Computed values

hexagonal Nb2TaP3 (P-6m2, #187), P_{Nb}^{0}, relative to the pure elements, supercell of 24 atoms by vdW-DF-cx (remark: doubtful: it includes the strain energy of another functional's geometry) => formation energy 4.46 eV
Mg3BrCl5, sheet by r2SCAN+D3(BJ) (remark: doubtful: it includes the strain energy of another functional's geometry) => energy of mixing from MgCl2 and MgBr2 as such sheets 2.231 meV/atom